Simulation summary

K<sub>2</sub>SbBr<sub>5</sub> (space group No. 5)
functional: r2SCAN+rVV10
ρ<sub>calc</sub>: 3.09 g/cm³